Simulation summary

W on Ga's site with added H near the interface of amorphous Al2O3 on β-Ga2O3(-201), 2.3 Å into the β-Ga2O3 from interface 1
functional: HSE06
remark: one site in one model; a metastable level; the passivant doesn't stay bonded at the defect; its depth differs with its charge; not checked against measurements
E(+1/0) − E<sub>V</sub>(β-Ga<sub>2</sub>O<sub>3</sub>): 4.14 eV

an O vacancy near the interface of amorphous SiO2 on β-Ga2O3(-201), 6.1 Å into the β-Ga2O3 from interface 1, at a site bonded to 4 Ga
functional: HISS
remark: one site in one model; a metastable level in HSE06; the same calculation in HSE06 missed its lab check
E(+1/0) − E<sub>V</sub>(β-Ga<sub>2</sub>O<sub>3</sub>): 3.39 eV